LDA run on intermetallic Sr4ZnIn (P4/mmm, #123) (remark: doubtful: it includes the strain energy of another functional's geometry) finished: ΔH_f = -0.21 eV/atom
LMBJ run on AlSb3S2Se4 (Cm, #8) finished: calculated E_g (direct) = 1.842 eV
CAM-B3LYP run on Pb3SeO4I2 (Amm2) finished: calculated band gap = 4.63 eV
PBEsol run on CaF2 (Fm-3m), +2.25% shear strain between [110] and [001] finished: lowest ω_opt(Γ) (< 0 if imaginary) = 238.1 cm-1, mean clamped-ion dielectric constant = 2.324, static refractive index n(0) averaged over directions = 1.524; vs lab value: unstrained CaF2 (Fm-3m): electronic permittivity 2.04, refractive index 1.42 (at 2000 nm, 298 K)